Simulation summary

Formula, Symmetry, System, Theory, Volume [Å^3/atom]
SrPdCoAl5, Imm2, -, PET-OMat-S (machine-learned potential), 18.5
TiW2CrN4, P3m1, "P3m1 ordering, 9% unlike pairs", PET-OMat-S (machine-learned potential), 9.8
Pt3Ni4Cu, I4/mmm, under 15 GPa, DFT (PBEsol), 11.7
Ga7AlTeSe7, P3m1, under 4 GPa, HSE06+D3, 23.0